The (10-11) surface of Ba2Nb15O32 (R-3) (ending in half a plane of O over Nb and, on the other side, ending in half a plane of O over NbO3) was studied in r2SCAN, where its surface energy averaged over both terminations equals 1.35 J/m^2 and its average isotropic surface stress (positive = tensile) equals -1.2 N/m. The (100) face of kilchoanite (Ca3Si2O7) (half a layer of Ca termination above O) was studied in r2SCAN, where its surface energy averaged over both terminations equals 1.16 J/m^2, its energy of filled surface states above the top of the valence band equals 0.67 eV, its depth of empty surface states below the conduction band minimum equals 0.45 eV and its average isotropic surface stress (positive = tensile) equals 1.9 N/m.